Task: estimate the r2SCAN ΔSCF on r2SCAN+rVV10 geometries result for an O atom (in C12H10Co2O6; bonded to C, and to Zr of the surface) of reacted dicobalt hexacarbonyl tert-butylacetylene (rearranged) on monoclinic ZrO2(-111) hydroxylated to 4.5 bridged OH groups/nm² (adsorbed at an areal density of 0.75/nm²) (remark: not checked against measurements; other products may be lower).
Answer: core-level O 1s binding-energy shift (relative to O bonded to C in gaseous CCTBA) -3.17 eV, initial-state part of the O 1s shift (relative to O bonded to C in gaseous CCTBA) -1.74 eV and final-state (screening) part of the O 1s shift (relative to O bonded to C in gaseous CCTBA) -1.43 eV

Task: estimate the r2SCAN result for polar orthorhombic (Pca21) ZrO2 with In on 6.25% of the cation sites and compensating vacancies on 1.56% of the O sites ((001) film at -2% biaxial strain, one quasi-random Zr30In2O63 cell, uniform polarization reversal with the polar and spacer layers swapping roles) (remark: the same calculation in r2SCAN+rVV10 missed its lab check; real films switch at far lower fields).
Answer: Ec,int from the path's maximum slope, forward direction 8.3 MV/cm and intrinsic coercive field from the maximum slope of the switching path, backward 7.3 MV/cm

Task: estimate the ωB97M-V//ωB97X-D3(BJ) result for HfF4 + SiCl3 → HfF3 + SiCl3F (abstraction, gas phase) (remark: this method missed its lab check on transition metals' reaction enthalpies; strong spin-orbit coupling is left out).
Answer: ΔH_rxn at 298 K 12.0 kJ/mol, reaction Gibbs energy ΔrG at 100 °C and 1 bar 11.1 kJ/mol, reaction Gibbs energy ΔrG at 200 °C and 1 bar 11.3 kJ/mol, reaction Gibbs energy ΔrG at 300 °C and 1 bar 11.6 kJ/mol and reaction Gibbs energy ΔrG at 400 °C and 1 bar 12.0 kJ/mol

Q: What does HSE06-D3(BJ) on r2SCAN+rVV10 geometries give for a bilayer of WSSe (S-W-Se from the bottom) on WSSe (Se-W-S from the bottom) midway between AbA BcB and AbA CaC stacking (under a vertical pressure of 2 GPa, sites lettered from the bottom, anions in capitals) (remark: not checked against measurements; sensitive to the layer spacing, which this method didn't relax)?
A: The ΔH relative to AbA BcB is 39.62 meV per unit cell.

Task: estimate the r2SCAN+rVV10 on rev-vdW-DF2 geometries result for an ordered monolayer of the sulfonic acid C8H18O3S (R-SO3H → RSO3* + H*, R = octyl, H* on a surface anion) on clean RuO2(110) (coverage 2.55 molecules nm⁻², 1 per surface cell) (remark: not checked against measurements; r2SCAN+rVV10's magnetism here may be an artefact).
Answer: work function Φ of the uncoated substrate 5.60 eV

Task: estimate the PBEsol (partly with r2SCAN force constants) + T-matrix result for a Sr substitutional on Al in α-Al2O3 (#167) (relaxed off-site Sr configuration, -1 charge state) (remark: not checked against measurements; the defect's scattering is probably a little low; a charged defect's resonance can depend on the cell's size).
Answer: first (lowest) phonon-scattering resonance frequency, from phase shifts, whether sharp or broad 3.6 THz

Task: estimate the HSE06 result for a regular Si–Si bond with an extra F near the interface of SiO2 on Si0.75Ge0.25(001) strained to the silicon lattice (d_int = 1.5 Å (in Si0.75Ge0.25, from interface #1)) (remark: one site in one model; the passivant doesn't stay bonded at the defect; the defect moves or rebonds away from this site; its depth differs with its charge; not checked against measurements).
Answer: binding energy of F (positive for bound) referenced to the F interstitial 8.4 Å deep in Si0.75Ge0.25, EF at midgap of Si0.75Ge0.25 1.76 eV and binding energy (positive if bound) relative to interstitial F 8.4 Å into the Si0.75Ge0.25, Fermi level at the CBM of Si0.75Ge0.25 1.74 eV

Task: estimate the r2SCAN result for ordered Ta-for-W substitution (1 per 16 W sites) in W (#229) (W15Ta cell in Pm-3m, no net charge, uniaxial-stress tension in [100], other stress components zero) (remark: not checked against measurements; earlier instabilities weren't tested).
Answer: ideal tensile strength (first maximum of the true stress) 32.7 GPa and engineering tensile strain at peak stress 17.5 %